crystal  case  theory  remark  dissociation energy at 0 K [eV]
gas-phase dissociation SiMe3(NiPr2)⁺ → SiMe2(NiPr2)⁺ + CH3  -  ωB97M-V//ωB97X-D3(BJ)  not checked against measurements  1.78
gas-phase dissociation SnMe(OH)2⁺ → SnMe(OH) + OH⁺  -  ωB97M-V//ωB97X-D3(BJ)  not checked against measurements  8.17
gas-phase dissociation Ti(iPr)(OMe)3⁺ → Ti(OMe)3⁺ + iPr  -  ωB97M-V//ωB97X-D3(BJ)  not checked against measurements  1.45
gas-phase dissociation EtNH2⁺ → NHEt⁺ (rearranged) + H  parent molecule: ethylamine  ωB97M-V//ωB97X-D3(BJ)  not checked against measurements  0.75
gas-phase dissociation Nb(NtBu)H2⁻ → Nb(NtBu)H⁻ + H  -  ωB97M-V//ωB97X-D3(BJ)  not checked against measurements; a ground state's spin is unsure  3.34
gas-phase dissociation Sn(OH)(OiPr)⁺ → Sn(OH) + OiPr⁺ (rearranged)  -  ωB97M-V//ωB97X-D3(BJ)  not checked against measurements  0.35
gas-phase fragmentation of RuCl2(CO)2⁺ to Cl⁺ and neutral RuCl(CO)2  -  ωB97M-V//ωB97X-D3(BJ)  not checked against measurements; a ground state's spin is unsure  6.42
gas-phase dissociation SeMe(CF3)⁻ (in loosely held pieces) → SeMe⁻ + CF3  -  ωB97M-V//ωB97X-D3(BJ)  not checked against measurements  1.33
CF$_3$CF$_2$CH$_3$⁺ → CH$_3$⁺ + C$_2$F$_5$ (gas phase)  parent molecule: 1,1,1,2,2-pentafluoropropane  ωB97M-V//ωB97X-D3(BJ)  not checked against measurements  2.61
gas-phase dissociation TeCl(NEtMe)⁺ → Te(NEtMe) + Cl⁺  -  ωB97M-V//ωB97X-D3(BJ)  not checked against measurements; the ion is at best metastable  7.97
gas-phase dissociation AlMe2(SH)⁺ → AlMe(SH)⁺ + CH3  -  ωB97M-V//ωB97X-D3(BJ)  not checked against measurements  0.95
dissociation of gaseous RuF(OH)⁺ into Ru(OH) and F⁺  -  ωB97M-V//ωB97X-D3(BJ)  not checked against measurements; a ground state's spin is unsure  13.01
the gas-phase dissociation Fe(CO)(NO)⁺ → Fe(NO) + CO⁺  -  ωB97M-V//ωB97X-D3(BJ)  not checked against measurements; a ground state's spin is unsure; spin-contaminated  8.50
gas-phase cleavage of the parent ion SeBr$_3$⁺ into the fragment ion SeBr$_2$⁺ and atomic Br  -  ωB97M-V//ωB97X-D3(BJ)  not checked against measurements  1.66
the gas-phase dissociation GaMe(OiPr)⁺ → GaMe⁺ + OiPr  -  ωB97M-V//ωB97X-D3(BJ)  not checked against measurements  3.77
gas-phase dissociation C2F5CH=CH2⁺ → CF3CF2CHCH + H⁺  parent molecule: 3,3,4,4,4-pentafluoro-1-butene  ωB97M-V//ωB97X-D3(BJ)  not checked against measurements  7.43
neutral loss of MoCl$_4$(SH) from rearranged gaseous MoCl$_5$(SH)⁺ yielding Cl⁺  -  ωB97M-V//ωB97X-D3(BJ)  not checked against measurements  6.24
dissociation of gaseous FeO(OH)$_2$⁺ into Fe(OH)$_2$ and O⁺  -  ωB97M-V//ωB97X-D3(BJ)  not checked against measurements; the double hybrid and the other functionals disagree; a ground state's spin is unsure; spin-contaminated  6.08
gas-phase dissociation Hf(vinyl)(OMe)3⁻ → Hf(vinyl)(OMe)2 + OCH3⁻  -  ωB97M-V//ωB97X-D3(BJ)  not checked against measurements; the ion is at best metastable  3.18
gas-phase dissociation GaMe(OEt)⁺ → Ga(OEt)⁺ + CH3  -  ωB97M-V//ωB97X-D3(BJ)  not checked against measurements  3.24
dissociation of gaseous MoO$_2$Cl(OH)⁺ into MoO$_2$(OH) and Cl⁺  -  ωB97M-V//ωB97X-D3(BJ)  not checked against measurements  5.91
gas-phase fragmentation of the SeO$_2$Br$_2$⁻ anion to SeOBr$_2$⁻ and atomic oxygen  -  ωB97M-V//ωB97X-D3(BJ)  not checked against measurements  3.00
gas-phase bond cleavage in SiF(OSiH$_3$)⁻ yielding Si(OSiH$_3$) + F⁻  -  ωB97M-V//ωB97X-D3(BJ)  not checked against measurements  3.43
dissociation of gaseous RhF$_2$⁺ into RhF and F⁺  -  ωB97M-V//ωB97X-D3(BJ)  not checked against measurements  10.96